tetragonal Sr7Al2Cr2Ti4Si2O17 in I4/mmm, no. 139, double counting: following, bands: pbesol, kelvin: 600
functional: PBEsol+DMFT at 600 K
relative DMFT spectral weight of the magnetic ions at the poorer gap edge (taken as 0 for no gap or a gap set by a wide band): 0.00 %

orthorhombic La2Yb2Te5 in Pnma, no. 62
functional: r²SCAN+rVV10
E_f: -1.79 eV atom⁻¹

AlTiTaO6 in P42nm
functional: r2SCAN meta-GGA
mass density: 6.30 g/cc
energy relative to the most stable decomposition products: 25 meV/atom
cohesive energy: 6.90 eV atom⁻¹

BeSiN2 in R32, (10-10) surface
functional: r2SCAN meta-GGA
surface energy: 1.63 J/m²

hexagonal NbP in P-6m2, no. 187
functional: r²SCAN+rVV10
E_f: -1.11 eV atom⁻¹

Cu3Ga5P2Se6 in I-43m
functional: HSE06 hybrid DFT
calculated band gap: 1.48 eV

rhombohedral Ni3(AsO4)2 in R-3m, no. 166
functional: r²SCAN+U
E_f: -1.39 eV atom⁻¹
measured: Ni3(AsO4)2 (phase not stated): formation enthalpy -1849.3 kJ/mol (298.15 K)

monoclinic BiGaO3 in C2/c, no. 15
functional: r2SCAN meta-GGA
net magnetization: 0.00 μB/atom

KNaNb2O4 in P-3m1
functional: HSE06, on r²SCAN+rVV10's cells
HSE06 band gap change under 1% in-plane tensile strain: -249 meV

W4CrFePtCu in P-1
functional: r2SCAN meta-GGA
mass density: 15.71 g/cc
energy relative to the most stable decomposition products: 87 meV/atom
cohesive energy: 6.23 eV atom⁻¹
D(EF): 0.51 per eV per atom

tetragonal CdGaAlSnP4 in I-4, no. 82
functional: r2SCAN meta-GGA
mass density: 4.13 g/cc
energy relative to the most stable decomposition products: 16 meV/atom
cohesive energy: 3.43 eV atom⁻¹

rhombohedral CdMn2UO6 in R3, no. 146, temperature: 300
functional: Boltzmann equation in the hybrid HSE06
mode-averaged relative phonon linewidth ⟨Γ/ω⟩ (HSE06 + BTE, 300 K): 5.02 %
relative weight of the Wigner coherence term in κ_lat at 300 K (BTE with the HSE06 hybrid functional): 21.47 %